DFT results

compound	case	theory	remark	result
gas-phase reaction InH2Br → InH2 + Br	-	CCSD(T)//PBE0-D3(BJ)	not checked against measurements	DH_298 (bond dissociation enthalpy) 358.6 kJ/mol
the gas-phase reaction SbMe2F → SbMe2 + F	-	ωB97M(2)//PBE0-D3(BJ)	-	DH_298 (bond dissociation enthalpy) 458.4 kJ/mol
gas-phase reaction Zr(iPr)(OMe)3 → Zr(OMe)3 + iPr	-	PBE0-D3(BJ)	not checked against measurements	DH_298 (bond dissociation enthalpy) 245.7 kJ/mol; ΔS(298 K, 1 bar) for the reaction 192 J/(mol K)
gas-phase reaction Hf(NMe2)3(acac) → Hf(NMe2)2(acac) + NMe2	acac: acetylacetonato	ωB97M(2)//PBE0-D3(BJ)	not checked against measurements	DH_298 (bond dissociation enthalpy) 326.9 kJ/mol